Relaxed structures from a DFT study of randomly placed B atoms on N sites in ZrN (Fm-3m); 2.9 per 100 lattice sites, or 6% of the N sites

They can include metastable forms, forms that only their symmetry keeps from distorting, and reference structures, such as a clean host or a free molecule. Many lattices were held, and may come from another functional. Learned potentials proposed many of the starting structures, and made any amorphous part.

A periodic cell (6 B, 98 N and 104 Zr atoms), relaxed in PBEsol with the lattice free:
208
Lattice="6.8556 -9.1484 6.8618 -11.4197 -6.8473 0.0121 4.5838 -6.8535 -11.4395" pbc="T T T"
N -2.265 -13.72 -9.159
Zr 0.013 -13.702 -9.151
Zr -2.274 -11.419 -9.161
N 0.031 -11.42 -9.153
Zr 2.298 -6.859 -9.16
N 4.589 -6.859 -9.158
N -4.546 -15.997 -9.136
Zr -4.545 -13.714 -9.133
N -4.57 -11.437 -9.143
Zr 2.312 -11.421 -9.148
N -2.253 -9.116 -9.143
Zr 0.024 -9.134 -9.144
N 2.303 -9.141 -9.147
Zr 4.585 -9.142 -9.149
N 0.003 -18.296 -6.888
Zr -4.565 -16.003 -6.854
N -2.281 -16.023 -6.871
Zr 0.019 -16.006 -6.874
N 2.317 -15.98 -6.895
N -4.568 -13.727 -6.857
Zr -2.261 -13.73 -6.854
N 0.037 -13.713 -6.878
Zr 2.308 -13.705 -6.874
N 4.587 -13.717 -6.867
Zr 6.868 -13.715 -6.851
N -6.843 -11.42 -6.875
B -2.265 -11.426 -6.857
Zr 0.036 -11.412 -6.864
N 2.322 -11.428 -6.863
Zr 4.598 -11.43 -6.863
N 6.879 -11.436 -6.857
N 0.028 -9.116 -6.864
Zr 2.31 -9.147 -6.863
N 4.583 -9.137 -6.865
N 2.296 -6.867 -6.883
Zr 4.568 -6.857 -6.875
Zr 0.025 -6.841 -6.854
Zr 2.293 -4.567 -6.882
Zr -2.272 -18.292 -6.841
Zr -4.564 -11.438 -6.847
N -4.576 -9.149 -6.828
Zr -2.27 -9.124 -6.847
N 0.006 -20.61 -4.565
Zr 2.301 -20.587 -4.576
N -2.307 -18.298 -4.563
Zr -0.013 -18.316 -4.567
B 2.31 -18.289 -4.571
Zr 4.608 -18.277 -4.578
N 6.896 -18.288 -4.565
N -4.58 -15.987 -4.562
Zr -2.289 -16.005 -4.563
B 0.009 -15.991 -4.569
Zr 2.334 -15.966 -4.576
N 4.627 -15.984 -4.569
Zr 6.895 -16.003 -4.572
N 9.169 -16.007 -4.574
Zr -4.555 -13.707 -4.58
N -2.283 -13.713 -4.55
Zr 0.011 -13.69 -4.585
N 2.315 -13.674 -4.6
Zr 4.598 -13.701 -4.585
N 6.87 -13.718 -4.573
Zr 9.144 -13.731 -4.578
Zr -6.832 -11.418 -4.571
Zr -2.257 -11.419 -4.551
N 0.037 -11.403 -4.553
Zr 2.308 -11.415 -4.583
N 4.571 -11.425 -4.57
Zr 6.844 -11.431 -4.574
N 2.285 -9.154 -4.567
N -6.826 -9.117 -4.56
Zr -4.547 -9.147 -4.552
N -2.272 -9.118 -4.552
Zr 0.004 -9.129 -4.577
Zr 4.566 -9.15 -4.584
N -4.566 -6.867 -4.55
N -0.01 -6.859 -4.569
Zr 2.29 -6.87 -4.588
N 4.593 -6.873 -4.6
Zr -2.29 -6.838 -4.572
Zr -0.008 -4.566 -4.572
B 2.291 -4.566 -4.574
N -4.546 -11.428 -4.546
Zr 0.013 -20.577 -2.292
Zr -2.279 -18.276 -2.287
Zr 2.305 -18.29 -2.267
Zr -4.576 -15.989 -2.273
N -2.288 -15.994 -2.262
Zr 0.021 -15.995 -2.264
N 2.316 -16.002 -2.266
Zr 4.587 -15.989 -2.282
N 6.868 -16.001 -2.283
N -4.548 -13.706 -2.299
Zr -2.267 -13.713 -2.277
N 0.001 -13.695 -2.285
Zr 2.29 -13.71 -2.3
N 4.595 -13.716 -2.299
Zr 6.877 -13.714 -2.297
N 9.157 -13.718 -2.305
N -6.831 -11.403 -2.279
Zr -4.554 -11.426 -2.265
N -2.272 -11.426 -2.267
Zr 0.013 -11.415 -2.27
N 2.294 -11.409 -2.301
Zr 4.579 -11.438 -2.28
N 6.86 -11.427 -2.282
N 4.569 -9.153 -2.304
N -9.133 -9.123 -2.258
Zr -6.853 -9.129 -2.284
N -4.567 -9.138 -2.285
Zr -2.276 -9.133 -2.273
N 0.011 -9.133 -2.288
Zr 2.295 -9.131 -2.281
Zr -4.564 -6.85 -2.272
Zr -0.005 -6.852 -2.29
N 2.269 -6.862 -2.287
Zr 4.569 -6.851 -2.306
N -6.849 -6.842 -2.274
N -2.283 -6.848 -2.286
Zr -2.289 -4.568 -2.274
N -0.01 -4.569 -2.271
Zr 2.293 -4.572 -2.269
Zr 0.007 -2.286 -2.29
N 0.002 -18.296 -2.245
N -2.272 -18.26 -0.007
Zr 0.003 -18.293 0.028
N -4.549 -16.008 0.009
Zr -2.277 -15.987 0.018
N -0.004 -16.016 0.032
Zr 2.294 -16.011 0.018
N 4.597 -15.994 -0.001
Zr -4.555 -13.707 0.006
N -2.278 -13.704 0.004
Zr -0.001 -13.708 0.015
B 2.295 -13.71 0.005
Zr 4.591 -13.711 0.006
N 6.867 -13.714 -0.017
Zr -6.845 -11.4 0.017
N -4.552 -11.404 0.002
Zr -2.279 -11.421 0.005
N -0.006 -11.406 0.003
Zr 2.291 -11.409 0.005
N 4.594 -11.431 0.003
Zr 6.871 -11.439 0.006
Zr 4.571 -9.155 0.001
Zr -9.133 -9.143 0.022
N -6.851 -9.112 0.007
Zr -4.563 -9.126 -0.008
N -2.282 -9.141 0
Zr -0.004 -9.124 0.001
N 2.27 -9.127 0.001
N -9.133 -6.873 0.012
Zr -2.296 -6.851 0.004
B 4.567 -6.855 -0.002
Zr -6.85 -6.846 -0.001
N -4.579 -6.843 0.009
N -0.019 -6.849 0
Zr 2.268 -6.842 0.011
N -6.834 -4.572 -0.012
Zr -4.555 -4.565 0.013
N -2.282 -4.568 0.008
Zr -0.008 -4.571 0.011
N 2.27 -4.558 0.023
Zr -2.267 -2.286 0.005
N 0.016 -2.301 0
Zr -0.001 -0.029 -0.003
Zr -2.276 -18.259 2.302
Zr -4.568 -15.986 2.294
N -2.279 -15.966 2.299
Zr 0.012 -15.983 2.312
N -4.553 -13.705 2.315
Zr -2.281 -13.695 2.288
N -0.013 -13.703 2.305
Zr 2.279 -13.708 2.315
N 4.566 -13.712 2.311
N -6.851 -11.41 2.321
Zr -4.57 -11.427 2.274
N -2.28 -11.416 2.276
Zr 0.013 -11.423 2.279
N 2.289 -11.407 2.31
Zr 4.564 -11.442 2.284
N 6.84 -11.413 2.289
N 4.572 -9.161 2.304
Zr -6.851 -9.138 2.29
N -4.568 -9.138 2.273
Zr -2.282 -9.137 2.27
N 0.004 -9.141 2.294
Zr 2.291 -9.131 2.285
N -2.289 -6.854 2.288
Zr -0.006 -6.859 2.291
N 2.273 -6.857 2.308
Zr 4.574 -6.858 2.306
N 0.008 -4.575 2.293
Zr 2.287 -4.58 2.301
N -4.562 -16 4.58
Zr -2.279 -15.997 4.581
Zr -4.56 -13.719 4.596
N -2.28 -13.719 4.563
Zr 0.001 -13.705 4.58
N 2.284 -13.709 4.604
Zr -2.284 -11.424 4.561
N 0.019 -11.423 4.562
Zr 2.301 -11.423 4.59
N 4.581 -11.436 4.572
Zr 4.574 -9.154 4.588
Zr 0.015 -9.144 4.579
N 2.292 -9.147 4.571
N 4.574 -6.87 4.59

A periodic cell (6 B, 98 N and 104 Zr atoms), relaxed in PBEsol with the lattice free:
208
Lattice="-11.4227 0.0003 -6.8378 -4.5895 9.1397 9.1507 4.5892 9.14 -9.151" pbc="T T T"
N -6.849 9.119 -13.71
Zr -4.565 9.149 -13.698
N -6.841 6.874 -11.43
Zr -4.553 6.853 -11.405
N -9.13 9.122 -11.397
N -4.573 9.138 -11.4
Zr -2.265 9.15 -11.397
N 0.032 9.138 -11.41
Zr -6.856 9.151 -11.432
Zr -9.128 11.42 -11.409
N -6.821 11.43 -11.429
Zr -4.543 11.424 -11.429
N 2.299 9.124 -9.168
N -6.83 13.71 -9.178
Zr -9.154 4.587 -9.131
B -6.847 4.572 -9.131
N -9.15 6.872 -9.127
Zr -6.845 6.871 -9.13
N -4.544 6.873 -9.127
Zr -2.263 6.854 -9.118
Zr -9.135 9.133 -9.116
N -2.274 9.136 -9.106
Zr 0.02 9.144 -9.131
N -6.85 9.15 -9.15
Zr -4.563 9.152 -9.121
N -9.151 11.399 -9.116
Zr -6.845 11.432 -9.143
N -4.548 11.432 -9.148
Zr -2.268 11.426 -9.125
Zr -9.134 13.691 -9.131
N -11.407 2.285 -6.865
Zr 0.01 6.842 -6.852
N 2.295 6.831 -6.862
N -0.007 9.123 -6.854
Zr 2.28 9.118 -6.864
Zr 0.004 11.422 -6.859
B 2.302 11.423 -6.87
Zr -6.853 13.741 -6.879
N -4.534 13.727 -6.862
Zr -2.261 13.713 -6.852
N -6.83 16.02 -6.863
Zr -9.12 2.296 -6.846
N -6.845 2.286 -6.846
N -9.151 4.569 -6.828
Zr -6.847 4.562 -6.828
N -4.546 4.566 -6.83
Zr -2.268 4.568 -6.829
Zr -9.134 6.843 -6.848
N -6.85 6.847 -6.824
Zr -4.568 6.843 -6.848
N -2.281 6.858 -6.846
N -9.152 9.124 -6.838
Zr -6.849 9.123 -6.841
N -4.552 9.124 -6.841
Zr -2.277 9.141 -6.831
Zr -9.155 11.419 -6.828
B -6.854 11.418 -6.847
Zr -4.555 11.425 -6.842
N -2.275 11.425 -6.847
N -9.172 13.71 -6.84
Zr -9.13 16.003 -6.824
Zr -11.414 2.285 -4.575
N -9.129 2.305 -4.562
Zr -6.837 2.313 -4.554
N -4.544 2.301 -4.566
N -11.409 4.585 -4.568
Zr -4.562 4.58 -4.551
N -2.284 4.567 -4.563
Zr -0.002 4.573 -4.573
Zr 2.29 6.84 -4.57
Zr -11.424 6.867 -4.573
N -9.138 6.852 -4.559
N -4.57 6.855 -4.562
Zr -2.28 6.854 -4.567
N 0.006 6.858 -4.567
N -11.428 9.146 -4.56
Zr -9.141 9.129 -4.555
Zr -4.566 9.132 -4.564
N -2.28 9.142 -4.558
Zr 0.013 9.141 -4.576
Zr -11.447 11.422 -4.565
Zr -2.272 11.421 -4.567
N 0 11.427 -4.554
N -11.458 13.71 -4.582
Zr -9.16 13.701 -4.552
B -6.854 13.702 -4.552
Zr -4.544 13.703 -4.563
N -2.248 13.711 -4.568
Zr 0.033 13.71 -4.574
Zr -11.444 15.988 -4.557
Zr -6.851 15.995 -4.552
N -4.538 15.994 -4.567
Zr -9.131 4.581 -4.546
N -6.847 4.59 -4.532
Zr -6.85 6.848 -4.547
N -6.854 9.104 -4.541
N -9.172 11.409 -4.535
Zr -6.852 11.382 -4.521
N -4.54 11.408 -4.545
N -9.176 15.995 -4.53
N -6.853 2.303 -2.251
Zr -4.572 2.28 -2.286
N -2.286 2.283 -2.309
Zr -0.003 2.292 -2.296
N -13.706 4.571 -2.269
Zr -11.435 4.569 -2.296
N -9.145 4.568 -2.269
Zr -6.852 4.577 -2.253
N -4.574 4.568 -2.273
Zr -2.295 4.573 -2.295
N -0.02 4.571 -2.286
N -11.414 6.85 -2.291
Zr -9.13 6.857 -2.272
N -6.85 6.852 -2.271
Zr -4.568 6.858 -2.271
N -2.29 6.853 -2.289
Zr -0.009 6.857 -2.285
Zr -11.431 9.132 -2.285
N -9.145 9.143 -2.273
Zr -6.855 9.125 -2.254
N -4.572 9.142 -2.28
Zr -2.285 9.141 -2.283
N 0.008 9.137 -2.291
N -11.43 11.409 -2.286
Zr -9.147 11.427 -2.259
Zr -4.57 11.424 -2.269
N -2.287 11.428 -2.29
Zr -0.006 11.415 -2.276
Zr -11.439 13.711 -2.282
N -9.145 13.711 -2.266
N -4.56 13.709 -2.263
Zr -2.286 13.707 -2.284
N -0.006 13.693 -2.296
Zr -4.589 15.995 -2.284
N -2.312 15.996 -2.286
Zr -0.013 15.997 -2.29
N -6.859 11.406 -2.228
Zr -6.852 13.701 -2.248
N -6.867 15.995 -2.238
Zr -0.01 0.004 -0.005
N -4.588 2.286 -0.007
Zr -2.293 2.281 -0.023
Zr -9.137 4.568 0.009
N -6.852 4.568 0.025
Zr -4.567 4.566 0.007
N -2.29 4.586 -0.02
Zr -0.013 4.568 -0.003
B -13.72 6.857 0.021
Zr -11.416 6.852 0.003
N -9.123 6.851 0.021
Zr -6.843 6.856 0.015
N -4.562 6.851 0.009
Zr -2.288 6.867 -0.017
N 0 6.853 -0.009
N -11.413 9.132 -0.012
Zr -9.134 9.129 0.005
N -6.856 9.145 0.021
Zr -4.571 9.136 0.004
N -2.292 9.143 -0.001
Zr -0.012 9.136 -0.005
Zr -13.723 9.155 0.011
N -13.738 11.436 0.024
Zr -11.434 11.415 0.012
N -9.132 11.408 0.021
Zr -6.851 11.422 0.038
N -4.583 11.424 0.009
Zr -2.306 11.426 -0.001
N -0.026 11.429 -0.003
Zr -9.133 13.712 0.024
N -6.838 13.708 0.046
Zr -4.562 13.711 0.015
N -2.288 13.706 -0.002
Zr -0.016 13.713 -0.02
N -4.582 15.996 0.006
Zr -2.307 15.985 0.001
N -0.016 15.995 0.01
N -4.581 4.586 2.292
Zr -2.292 4.588 2.279
Zr -9.148 6.864 2.309
N -6.859 6.851 2.301
Zr -4.571 6.869 2.283
N -2.284 6.88 2.253
N -9.134 9.142 2.284
Zr -6.849 9.137 2.299
N -4.57 9.144 2.295
N -13.742 9.159 2.307
Zr -11.439 9.152 2.285
Zr -2.293 9.154 2.277
Zr -9.157 11.427 2.303
N -6.867 11.425 2.3
Zr -4.573 11.425 2.295
N -2.294 11.424 2.29
N -4.586 13.706 2.298
Zr -2.314 13.696 2.281
Zr -2.295 6.86 4.549
Zr -6.857 6.856 4.582
N -4.586 6.852 4.559
Zr -9.129 9.144 4.59
N -6.837 9.139 4.579
Zr -4.561 9.136 4.58
B -11.439 9.152 4.595
N -2.283 9.16 4.555
Zr -6.859 11.428 4.569
N -4.577 11.423 4.578
Zr -2.295 11.441 4.578
N -2.314 13.71 4.559
Zr -6.874 9.137 6.856
N -4.595 9.159 6.865

A periodic cell (6 B, 98 N and 104 Zr atoms), relaxed in PBEsol with the lattice free:
208
Lattice="0.0003 -9.1365 9.1386 -4.5846 9.1603 9.1622 -13.7007 -2.2765 -2.2774" pbc="T T T"
Zr -13.695 -2.279 -2.26
Zr -13.684 -4.552 0.005
N -13.703 -2.268 0.02
Zr -11.414 -2.276 0.006
N -9.13 -2.286 0.002
Zr -13.688 0.015 0.024
N -11.412 0.011 0.011
Zr -9.139 -0.005 0.004
N -6.848 -0.022 0.001
Zr -4.566 -0.008 -0.004
N -2.283 0.01 0.03
Zr -11.401 -4.56 2.295
N -9.124 -4.567 2.283
N -13.674 -4.534 2.285
Zr -13.685 -2.258 2.301
N -11.416 -2.274 2.295
Zr -9.147 -2.281 2.285
N -6.866 -2.293 2.26
Zr -4.565 -2.288 2.261
N -2.262 -2.265 2.287
N -13.683 0.023 2.308
Zr -11.408 0.014 2.298
N -9.124 0.004 2.29
Zr -6.849 -0.02 2.295
N -4.567 0.006 2.258
Zr -2.288 0.008 2.313
N -6.874 2.248 2.291
Zr -13.694 2.301 2.321
N -11.417 2.302 2.303
Zr -9.149 2.285 2.289
N -6.865 -4.588 4.544
Zr -6.878 -2.286 4.548
B -13.698 -6.838 4.583
Zr -11.394 -6.841 4.581
N -9.11 -6.849 4.572
Zr -9.14 -4.564 4.565
Zr -4.573 -4.587 4.565
N -2.28 -4.556 4.558
Zr -13.689 -4.532 4.586
N -11.403 -4.541 4.58
Zr -11.44 -2.261 4.581
N -9.165 -2.281 4.574
B -4.568 -2.29 4.57
Zr -2.26 -2.269 4.581
N -13.72 -2.241 4.587
N -15.978 0.025 4.609
Zr -13.697 0.036 4.59
N -11.43 0.016 4.585
Zr -9.161 0.011 4.577
N -6.89 -0.001 4.565
Zr -4.571 0.007 4.577
N -2.255 0.016 4.589
Zr -15.995 2.306 4.595
N -13.726 2.314 4.6
Zr -11.45 2.297 4.585
N -9.169 2.297 4.58
Zr -6.881 2.277 4.585
B -4.571 2.305 4.582
Zr -2.266 2.305 4.583
N -16.004 4.593 4.597
Zr -13.714 4.59 4.593
N -11.429 4.585 4.588
Zr -9.157 4.578 4.589
N -6.885 4.554 4.626
N -6.849 -6.867 6.839
Zr -4.578 -6.858 6.84
N -9.16 -4.558 6.846
Zr -6.868 -4.559 6.835
N -6.881 -2.259 6.834
Zr -6.854 0.02 6.836
N -13.699 -9.139 6.884
Zr -11.418 -9.127 6.862
N -9.139 -9.13 6.856
Zr -13.687 -6.84 6.888
N -11.396 -6.842 6.881
Zr -9.125 -6.841 6.865
N -2.301 -6.849 6.871
Zr -11.434 -4.558 6.864
N -4.576 -4.583 6.855
N -13.706 -4.535 6.888
Zr -2.294 -4.548 6.86
Zr -13.706 -2.252 6.873
N -11.424 -2.268 6.868
Zr -9.15 -2.277 6.859
Zr -4.585 -2.284 6.877
N -2.289 -2.254 6.88
Zr -15.994 0.027 6.891
N -13.719 0.026 6.874
Zr -11.436 0.019 6.873
N -9.143 0.01 6.862
N -4.573 0.009 6.896
Zr -2.292 0.022 6.86
N -15.996 2.313 6.879
Zr -13.711 2.302 6.876
N -11.434 2.304 6.869
Zr -9.162 2.294 6.868
N -6.882 2.295 6.88
Zr -4.577 2.309 6.894
Zr -15.999 4.599 6.886
N -13.72 4.59 6.877
Zr -11.438 4.59 6.879
N -9.15 4.585 6.866
Zr -6.861 4.574 6.894
N -4.58 4.599 6.882
Zr -13.719 6.879 6.88
N -11.43 6.867 6.87
N -6.866 6.856 6.912
Zr -4.581 6.871 6.884
N -9.151 -6.86 9.148
Zr -6.855 -6.868 9.137
N -4.548 -6.862 9.118
Zr -2.269 -6.839 9.145
B -6.861 -4.568 9.138
Zr -4.56 -4.557 9.147
N -9.177 -2.255 9.135
Zr -6.861 -2.241 9.125
Zr -9.15 0.021 9.142
N -6.863 0.058 9.108
Zr -9.154 4.585 9.145
Zr -11.435 6.859 9.15
N -9.15 6.875 9.137
N -13.703 -6.833 9.181
Zr -11.432 -6.841 9.162
N -11.438 -4.554 9.153
Zr -9.161 -4.556 9.15
N -2.278 -4.561 9.165
N -15.979 -4.546 9.163
Zr -13.704 -4.548 9.169
Zr -15.974 -2.255 9.163
N -13.713 -2.263 9.161
Zr -11.452 -2.266 9.153
N -4.537 -2.254 9.163
Zr -2.267 -2.271 9.159
N -16.003 0.032 9.171
Zr -13.713 0.025 9.16
N -11.424 0.017 9.158
Zr -4.577 0.022 9.161
N -2.3 0.013 9.151
Zr -15.996 2.315 9.156
N -13.717 2.309 9.163
Zr -11.433 2.305 9.156
N -9.144 2.305 9.158
Zr -6.864 2.325 9.156
N -4.579 2.303 9.18
N -15.994 4.598 9.172
Zr -13.717 4.594 9.162
N -11.433 4.581 9.151
N -6.864 4.6 9.168
Zr -4.577 4.596 9.16
Zr -6.863 6.876 9.178
N -4.584 6.874 9.161
Zr -4.573 -6.84 11.409
N -2.271 -6.841 11.419
Zr -11.448 -4.552 11.439
Zr -2.272 -4.556 11.45
Zr -15.976 -4.535 11.447
N -4.538 -4.55 11.436
Zr -13.714 -2.257 11.447
N -11.445 -2.267 11.44
Zr -9.164 -2.269 11.438
B -6.864 -2.269 11.438
Zr -11.451 0.016 11.436
N -9.18 0.027 11.423
N -4.546 0.039 11.434
Zr -6.864 0.051 11.411
Zr -18.273 2.327 11.441
N -15.982 2.317 11.439
Zr -13.708 2.311 11.446
N -11.425 2.302 11.441
Zr -9.152 2.299 11.444
N -6.864 2.349 11.434
Zr -11.435 4.594 11.428
N -9.146 4.574 11.43
Zr -6.866 4.621 11.441
N -4.582 4.597 11.433
N -15.982 -6.81 11.45
N -9.175 -4.572 11.453
Zr -6.857 -4.59 11.467
N -13.714 -4.546 11.451
N -15.985 -2.251 11.456
Zr -4.559 -2.264 11.453
Zr -15.989 0.032 11.451
N -13.719 0.026 11.45
Zr -4.58 2.316 11.456
Zr -4.581 -4.531 13.728
Zr -15.989 -2.263 13.743
N -13.726 -2.258 13.731
Zr -11.455 -2.266 13.73
N -9.18 -2.293 13.73
N -4.544 -2.257 13.749
N -15.993 0.018 13.738
Zr -13.724 0.024 13.737
N -11.455 0.02 13.725
Zr -9.169 0.003 13.729
B -6.865 0.028 13.738
Zr -4.564 0.027 13.728
Zr -11.432 2.297 13.721
N -9.161 2.296 13.722
Zr -6.865 2.326 13.737
N -4.566 2.316 13.723
Zr -6.864 -2.296 13.758
N -16.003 -2.252 16.022
Zr -9.153 -2.265 16.001
Zr -11.448 0.007 16.013
N -9.166 0.019 16.025
Zr -6.864 0.014 16.037
N -4.567 0.002 16.033
Zr -4.582 2.292 16.015
